Simulation summary

| Formula | Space group | System | Functional | Remark | Result |
|---|---|---|---|---|---|
| ordered CdS₀.₈Se₀.₂ | I4̄, No. 82 | (100)-oriented surface, 4.6 Å thick | hybrid DFT (HSE06) | - | calculated VBM–CBM gap 2.48 eV |
| ZrV₄W | F4̄3m, No. 216 | neutral vanadium on the zirconium site, 24-atom cell, μ_i = μ_i(pure element) | optB86b-vdW | doubtful: it includes the strain energy of another functional's geometry | formation enthalpy 0.33 eV |
| TiRh3 | Pm-3m | (111) surface, 13.2 Å film | DFT-LDA | - | work function Φ 5.03 eV |
| Mg₃Cd₃STe₅ | P3m1, No. 156 | gallium at the cadmium position (next to 3 S and 1 Te), substituted fraction x = 1/12 | r2SCAN+D3(BJ) | doubtful: the moment doesn't fit the electron count, so bands are partly filled on this k-mesh | total spin moment per cell 0.556 μB; largest on-site spin moment 0.138 μB |
| MgSc2Hf | R-3m | - | DFT (r2SCAN) | - | cell parameter a 3.229 Å; c lattice constant 31.50 Å; density ρ 5.125 g/cc; average distance from each atom to its closest neighbor 3.168 Å; closest atom–atom distance 3.147 Å |
| Pd₃Cu₅ | Cmmm, No. 65 | neutral palladium monovacancy (next to 8 Cu and 4 Pd), 32 atoms/cell | DFT (r2SCAN) | - | mean outward NN displacement Δr around the defect -0.062 Å; largest displacement of a host atom 0.109 Å |
| Y₂Ni₃IrGe₄ | P4̄m2, No. 115 | neutral germanium on the nickel site (4-fold site), 30 atoms/cell | DFT (r2SCAN) | - | average DOS within approximately ±0.4 eV of the Fermi level 0.417 states/eV per atom |
| Ta₄W₃ | R3̄m, No. 166 | scandium at the tantalum position (next to 5 Ta and 3 W), substituted fraction x = 1/16 | DFT (PBEsol) | - | average DOS within approximately ±0.4 eV of the Fermi level 0.857 states/eV per atom |
| Ta4V4Ga3Ge | P2/m | - | DFT (r2SCAN) | - | bulk elastic modulus 196 GPa |
| Cr3Si-type Ti₃Pt | - | molybdenum at the platinum position, substituted fraction x = 1/8 | DFT (PBEsol) | - | average DOS within approximately ±0.4 eV of the Fermi level 1.254 states/eV per atom |
| YMn2Pd9 | P4/mmm | Zn substituting for Pd (site 2 of 4), 1 in 18 | DFT (PBEsol) | not the ground state | cell parameter a 3.918 Å; c lattice constant 11.77 Å; mean dopant-site bond length (CN = 12) 2.731 Å; ΔV/V (per-atom volumes) -0.381 % |
| Ba₂ZrSnO₆ | P4/mmm, No. 123 | neutral barium monovacancy, 30-atom cell, μ_i = μ_i(pure element) | DFT (PBEsol) | doubtful | formation enthalpy 9.08 eV |
| In₂BNP₂ | P3m1, No. 156 | germanium at the boron position, substituted fraction x = 1/4 | DFT (r2SCAN) | - | average DOS within approximately ±0.4 eV of the Fermi level 0.115 states/eV per atom |
| ordered WGe₀.₂Si₁.₈ | I4mm, No. 107 | - | rev-vdW-DF2 | - | average DOS within approximately ±0.4 eV of the Fermi level 0.138 states/eV per atom |
| Y3RhAl3Sn2 | P-62m | (10-10) surface, 12.4 Å film | hybrid DFT (HSE06) | doubtful: it includes the strain energy of another functional's geometry | γ_surf 1.09 J/m2 |
| Cs₂Cd₂OSe₂ | C2/m, No. 12 | sulfur at the selenium position, substituted fraction x = 1/8 | hybrid DFT (HSE06) | - | calculated max. energy gap near E_F 2.567 eV; calculated energy gap between occupied and unoccupied states 2.567 eV |
| NiAl6 | R-3 | - | DFT (r2SCAN) | - | average DOS within approximately ±0.2 eV of the Fermi level 0.363 states/eV per atom |
| ordered Hf₀.₇₅Ti₀.₂₅Te₂ | R3̄m, No. 166 | - | rev-vdW-DF2 | - | average volume per atom 30.9 A^3/atom |
| ordered MoSe₁.₅Te₀.₅ | C2/m, No. 12 | two-dimensional structure, 1 ML | optB88-vdW | doubtful | E_vac − E_CBM 4.25 eV |
| ordered Ga₀.₃₇₅Al₀.₆₂₅P | R3m, No. 160 | neutral gallium monovacancy (site 3 of 3), 48-atom cell, μ_i = μ_i(pure element) | DFT (PBEsol) | - | formation enthalpy 4.57 eV |
| SrCa3Pt | Pm-3m | Ag substituting for Pt, 25% Ag | r2SCAN+SOC | - | average DOS within approximately ±0.4 eV of the Fermi level 0.731 states/eV per atom |
| Cs₂VF₄ | I4/mmm, No. 139 | (001)-oriented surface, 7.3 Å thick | hybrid DFT (HSE06) | not the ground state | VBM depth below vacuum 2.10 eV |
| δ-Pd₂Al₃ | - | copper at the palladium position, substituted fraction x = 1/18 | DFT (r2SCAN) | - | average DOS within approximately ±0.4 eV of the Fermi level 0.221 states/eV per atom |
| ordered LaCuAs₀.₇₅P₀.₂₅ | Imm2, No. 44 | - | DFT (r2SCAN) | - | calculated VBM–CBM gap 0.00 eV |